compound	symmetry	system	theory	remark	result
CaSr5Te6	C2/m	free holes	r²SCAN with spin–orbit coupling	-	max. power factor/τ (T = 300 K) 5.3 ×10¹⁰ W/(m K² s); max. power factor/τ (T = 600 K) 14 ×10¹⁰ W/(m K² s); max. power factor/τ (T = 900 K) 25 ×10¹⁰ W/(m K² s)
stannite ZnCu2SiS4	-	free holes	r²SCAN with spin–orbit coupling	-	largest ratio of power factor to scattering time at 300 K with a thermopower of at least 100 μV/K in magnitude 13 ×10¹⁰ W/(m K² s)
SnSr4O6	R-3c	conduction-band electrons	r²SCAN with spin–orbit coupling	-	max. power factor/τ (T = 300 K) 2.5 ×10¹⁰ W/(m K² s); max. power factor/τ (T = 600 K) 6.9 ×10¹⁰ W/(m K² s); max. power factor/τ (T = 900 K) 12 ×10¹⁰ W/(m K² s)
TiSn2O6	P42/mnm	electrons	r²SCAN with spin–orbit coupling	-	max. power factor/τ (T = 300 K) 5.0 ×10¹⁰ W/(m K² s); max. power factor/τ (T = 600 K) 16 ×10¹⁰ W/(m K² s); max. power factor/τ (T = 900 K) 27 ×10¹⁰ W/(m K² s)
HgI2O6	P21	conduction-band electrons	HSE06 with spin–orbit coupling	-	max. power factor/τ (T = 300 K) 6.9 ×10¹⁰ W/(m K² s); max. power factor/τ (T = 600 K) 15 ×10¹⁰ W/(m K² s); max. power factor/τ (T = 900 K) 20 ×10¹⁰ W/(m K² s)
ScMg2SbO6	R3	free holes	r²SCAN with spin–orbit coupling	-	max. power factor/τ (T = 300 K) 23 ×10¹⁰ W/(m K² s); max. power factor/τ (T = 600 K) 27 ×10¹⁰ W/(m K² s); max. power factor/τ (T = 900 K) 26 ×10¹⁰ W/(m K² s)
Bi2ZnPdO6	R3	holes	r²SCAN with spin–orbit coupling	The undoped crystal's own electrons and holes change the coefficient by 10 μV/K or more up to 10¹⁸ per cm³ at 600 K and up to 10¹⁹ at 900 K, and the second set's often at heavier doping and lower temperature too. Those values, of which some even have their sign reversed, hang on the gap, and on giving electrons and holes the same relaxation time. r2SCAN usually makes a gap too narrow. HSE06 gives these bands a gap of 1.74 eV	max. power factor/τ (T = 300 K) 23 ×10¹⁰ W/(m K² s); max. power factor/τ (T = 600 K) 33 ×10¹⁰ W/(m K² s); max. power factor/τ (T = 900 K) 38 ×10¹⁰ W/(m K² s)
K3Nb3O12B2	P31m	conduction-band electrons	HSE06 with spin–orbit coupling	-	max. power factor/τ (T = 300 K) 5.3 ×10¹⁰ W/(m K² s); max. power factor/τ (T = 600 K) 15 ×10¹⁰ W/(m K² s); max. power factor/τ (T = 900 K) 30 ×10¹⁰ W/(m K² s)
HfMgO3	R-3	free holes	r²SCAN with spin–orbit coupling	-	max. power factor/τ (T = 300 K) 32 ×10¹⁰ W/(m K² s); max. power factor/τ (T = 600 K) 30 ×10¹⁰ W/(m K² s); max. power factor/τ (T = 900 K) 27 ×10¹⁰ W/(m K² s)
TiCaF6	Fm-3m	free holes	HSE06 with spin–orbit coupling	The holes are so heavy that they may hop rather than move in bands, which the calculation assumes	max. power factor/τ (T = 300 K) 28 ×10¹⁰ W/(m K² s); max. power factor/τ (T = 600 K) 31 ×10¹⁰ W/(m K² s); max. power factor/τ (T = 900 K) 29 ×10¹⁰ W/(m K² s)
Cu2CdSnSe2S2	C2	electrons	r²SCAN with spin–orbit coupling	The undoped crystal's own electrons and holes change the coefficient by 10 μV/K or more up to 10¹⁸ per cm³ at 600 K and up to 10¹⁹ at 900 K, and the second set's often at heavier doping and lower temperature too. Those values hang on the gap, and on giving electrons and holes the same relaxation time. r2SCAN usually makes a gap too narrow. HSE06 gives these bands a gap of 0.83 eV	largest ratio of power factor to scattering time at 300 K with a thermopower of at least 100 μV/K in magnitude 0.72 ×10¹⁰ W/(m K² s); largest ratio of power factor to scattering time at 600 K with a thermopower of at least 100 μV/K in magnitude 2.3 ×10¹⁰ W/(m K² s); largest ratio of power factor to scattering time at 900 K with a thermopower of at least 100 μV/K in magnitude 5.9 ×10¹⁰ W/(m K² s)
rock-salt SnTe	Fm-3m	free holes	HSE06 with spin–orbit coupling	-	max. power factor/τ (T = 300 K) 48 ×10¹⁰ W/(m K² s); max. power factor/τ (T = 600 K) 110 ×10¹⁰ W/(m K² s); max. power factor/τ (T = 900 K) 170 ×10¹⁰ W/(m K² s)
Zn2OS	I-42d	electrons	r²SCAN with spin–orbit coupling	-	max. power factor/τ (T = 300 K) 1.7 ×10¹⁰ W/(m K² s); max. power factor/τ (T = 600 K) 4.8 ×10¹⁰ W/(m K² s); max. power factor/τ (T = 900 K) 8.6 ×10¹⁰ W/(m K² s)
6R-CaGe2	R-3m	electrons	HSE06 with spin–orbit coupling	-	max. power factor/τ (T = 300 K) 15 ×10¹⁰ W/(m K² s); max. power factor/τ (T = 600 K) 53 ×10¹⁰ W/(m K² s); max. power factor/τ (T = 900 K) 96 ×10¹⁰ W/(m K² s)
V2SrO6	Pnma	free holes	r²SCAN with spin–orbit coupling	The holes are so heavy that they may hop rather than move in bands, which the calculation assumes	max. power factor/τ (T = 300 K) 8.6 ×10¹⁰ W/(m K² s); max. power factor/τ (T = 600 K) 13 ×10¹⁰ W/(m K² s); max. power factor/τ (T = 900 K) 15 ×10¹⁰ W/(m K² s)
SnCa3Te4	P4/mmm	conduction-band electrons	r²SCAN with spin–orbit coupling	The undoped crystal's own electrons and holes change the coefficient by 10 μV/K or more up to 10¹⁸ per cm³ at 900 K, and the second set's often at heavier doping and lower temperature too. Those values hang on the gap, and on giving electrons and holes the same relaxation time. r2SCAN usually makes a gap too narrow. HSE06 gives these bands a gap of 0.86 eV	max. power factor/τ (T = 300 K) 15 ×10¹⁰ W/(m K² s); max. power factor/τ (T = 600 K) 44 ×10¹⁰ W/(m K² s); max. power factor/τ (T = 900 K) 78 ×10¹⁰ W/(m K² s)